First-principles data

Si on the In site next to a Ga-site vacancy in CuAu-I ordered InGaAs$_{2}$ (an ordered alloy, in its lowest form at each charge) was studied in DD-r2SCAN (remark: not checked against measurements), where its relaxation volume in charge state -2 with the Fermi level at the valence band maximum equals -28.2 Å3, its relaxation volume (charge state -2, electron reservoir at the CBM) equals -60.1 Å3, its biaxial strain coefficient of the formation energy ((001) plane, tensile strain positive) in charge state -2, Fermi energy at the valence-band maximum equals 153 meV/%, its min ∂E$_{form}$/∂ε for uniaxial stress along tetragonal [100], tension positive, minimum taken over orientations, charge state q = -2, ε$_{F}$ = VBM equals 74 meV/% and its max. dE_f/dε over orientations (uniaxial stress ∥ [100], tetragonal cell, tensile ε > 0, q = -2, E$_{F}$ = E$_{VBM}$) equals 76 meV/%.